Computed values

| compound | space group | system | method | lattice parameter a [Å] | length of lattice vector b [Å] | unit-cell parameter c [Å] | density [g/cm³] | average nearest-neighbor distance [Å] | shortest K–neighbor distance in the first coordination shell [Å] |
|---|---|---|---|---|---|---|---|---|---|
| KLiO<sub>6</sub>Ta<sub>2</sub> | C2 | under biaxial strain of +1% in the (010) plane | PBEsol | 5.322 | 9.475 | 5.537 | 5.996 | 2.047 | 2.626 |